DFT results

PBEsol on r2SCAN+rVV10 geometries predicts that a short-circuited TiN(111)/AlN(0001)/TiN(111) capacitor with a wurtzite film and Ti-terminated electrodes (8 cation planes thick, rock-salt TiN strained to fit the film, abrupt single-domain model, with 2/3 N added for each outermost cation at its top interface, polarized toward the top interface) (remark: not checked against measurements; includes any change in the interface's reconstruction) has an energy change from the stoichiometric interface (relative to N2 at 0 K, uncorrected) of -2.43 eV per N added.